the aqueous cleavage of the Nb-N bond of NbO(OH)2-NHNbO(OH)2 (a cluster model of the oxidised surface of a nitride of Nb) by F⁻, 3 further explicit waters, etchant at 1 mol/L, a path on which the metal first binds the new group by B3LYP-D4/C-PCM (remark: this method missed its lab check; the metal has fewer neighbors than in many solids, so may react far more easily than its film; the metal may hold too few waters; ωB97M-V's barriers on metals are below measured ones; forms with a further bridge, which can be much lower, were left out) → Gibbs free energy at 25 °C of the upper point relative to the lower point (points taken from the ωB97M-V barrier) 24.3 kJ/mol
wet-chemical oxidation of the Ge-H bond in a GeH(SiH3)2-H cluster representing SiGe by aqueous ClO⁻, 3 further explicit waters, etchant at 1 mol/L, one-step oxidation by B3LYP-D4/C-PCM (remark: this method missed its lab check; B3LYP-D4 and ωB97M-V disagree, so the saddle may be misplaced; only the oxidant's O transfer was searched, and its Cl transfer may be much faster; ωB97M-V's barriers for Ge and SiGe are far above those from measured etch rates) → Gibbs free energy at 25 °C of the upper point relative to the lower point (points taken from the ωB97M-V barrier) 91.6 kJ/mol
wet OH⁻ etch of the Si-B bond of SiF3-BH3⁻ (boron-doped Si cluster), 3 further explicit waters, etchant at 1 mol/L, associative path by B3LYP-D4/C-PCM (remark: this method missed its lab check; continuum solvation is poor at so high a charge) → Gibbs free energy at 25 °C of the upper point relative to the lower point (points taken from the ωB97M-V barrier) 125.4 kJ/mol
attack of two HF molecules in water that cleaves the Mo–O bond of MoO2(OH)-OMoO2OH (a molecular model of MoO3), 3 further explicit waters, etchant at 1 mol/L, its parts already together, a path on which the metal first binds the new group by B3LYP-D4/C-PCM (remark: this method missed its lab check; a lower path may exist; the metal has fewer neighbors than in many solids, so may react far more easily than its film; the metal may hold too few waters; ωB97M-V's barriers on metals are below measured ones; forms with a further bridge, which can be much lower, were left out) → Gibbs free energy at 25 °C of the upper point relative to the lower point (points taken from the ωB97M-V barrier) 51.1 kJ/mol
Ge–Si bond cleavage in GeH3-SiH3 (SiGe cluster model) by OH⁻ and N(CH3)4⁺ in aqueous solution, 3 further explicit waters, etchant at 1 mol/L, its parts already together, direct path with no adduct by B3LYP-D4/C-PCM (remark: this method missed its lab check; ωB97M-V's barriers for Ge and SiGe are far above those from measured etch rates) → Gibbs free energy at 25 °C of the upper point relative to the lower point (points taken from the ωB97M-V barrier) 111.0 kJ/mol
aqueous reaction of HCl with Si(NH2)3–N(SiH3)2 (a molecular model of silicon nitride) to cleave the Si–N linkage, 3 further explicit waters, etchant at 1 mol/L, its parts already together, direct path with no adduct by B3LYP-D4/C-PCM (remark: this method missed its lab check; another of the molecules may react from a side branch more easily; ωB97M-V's Si-N barriers are far below those from measured etch rates) → Gibbs free energy at 25 °C of the upper point relative to the lower point (points taken from the ωB97M-V barrier) 106.1 kJ/mol
aqueous cleavage of the Ge-H bond of GeH3-H by F⁻ with NH4⁺, 3 further explicit waters, etchant at 1 mol/L, its parts already together, direct path with no adduct by B3LYP-D4/C-PCM (remark: this method missed its lab check; ωB97M-V's barriers for Ge and SiGe are far above those from measured etch rates) → Gibbs free energy at 25 °C of the upper point relative to the lower point (points taken from the ωB97M-V barrier) 152.7 kJ/mol
the aqueous cleavage of the In-N bond of In(OH)2(H2O)-NHIn(OH)2(H2O) (a cluster model of InN) by acid hydrolysis with H3O⁺, 3 further explicit waters, etchant at 1 mol/L, hydrolysis by B3LYP-D4/C-PCM (remark: this method missed its lab check; the metal has fewer neighbors than in many solids, so may react far more easily than its film; the metal may hold too few waters; ωB97M-V's barriers on metals are below measured ones; forms with a further bridge, which can be much lower, were left out) → Gibbs free energy at 25 °C of the upper point relative to the lower point (points taken from the ωB97M-V barrier) 86.7 kJ/mol
aqueous-phase rupture of the Si–O linkage by H2O in aluminum silicate modeled as the cluster Si(OH)3-OAl(OH)2(H2O), 3 further explicit waters, in pure water, associative path by B3LYP-D4/C-PCM (remark: this method missed its lab check; the metal has fewer neighbors than in many solids, so may react far more easily than its film; the metal may hold too few waters; forms with a further bridge, which can be much lower, were left out) → Gibbs free energy at 25 °C of the upper point relative to the lower point (points taken from the ωB97M-V barrier) 86.5 kJ/mol
H3O⁺-mediated Si–N bond hydrolysis in SiF3–N(CH3)SiH3 (SiCN cluster model) in aqueous solution, 3 further explicit waters, etchant at 1 mol/L, associative path by B3LYP-D4/C-PCM (remark: this method missed its lab check; ωB97M-V's Si-N barriers are far below those from measured etch rates) → Gibbs free energy at 25 °C of the upper point relative to the lower point (points taken from the ωB97M-V barrier) 64.9 kJ/mol
cleavage of the Ge-Ge linkage in Ge(OGeH3)3-GeH3, a cluster model of Ge beneath its native oxide, by aqueous HF2⁻, 3 further explicit waters, etchant at 1 mol/L, associative path by B3LYP-D4/C-PCM (remark: this method missed its lab check; rough, as its top isn't a saddle; ωB97M-V's barriers for Ge and SiGe are far above those from measured etch rates) → Gibbs free energy at 25 °C of the upper point relative to the lower point (points taken from the ωB97M-V barrier) 158.5 kJ/mol
NH3-facilitated water attack on cluster-modeled SnO2 (Sn(OH)3-OSn(OH)3) with Sn-O bond rupture in an aqueous medium, 3 further explicit waters, etchant at 1 mol/L, hydrolysis by B3LYP-D4/C-PCM (remark: this method missed its lab check; the metal has fewer neighbors than in many solids, so may react far more easily than its film; the metal may hold too few waters; ωB97M-V's barriers on metals are below measured ones; forms with a further bridge, which can be much lower, were left out) → Gibbs free energy at 25 °C of the upper point relative to the lower point (points taken from the ωB97M-V barrier) 47.4 kJ/mol